Calculated properties

* diffusion of the Co self-interstitial along the coincidence interface of Si-terminated CoSi2(111) with β-Si3N4(0001), domain-matched at 4:1 surface unit cells, 0° twist, Si3N4 carrying strains of -1.2% and -1.2%: r2SCAN (remark: this method missed its lab check; an idealized interface; not relaxed in its magnetic state) migration barrier (along [-101]) 2.50 eV, migration barrier (along [1-21]) 2.50 eV, migration barrier in the easiest direction minus the bulk's -0.20 eV, migration barrier in the easiest direction minus the bulk's, plus the segregation energy -0.01 eV
* alpha-quartz germanium dioxide (space group P3121, trigonal), H_i diffusion, path: the lowest for long-range travel, charge +1: r2SCAN (remark: not checked against measurements) migration barrier 0.29 eV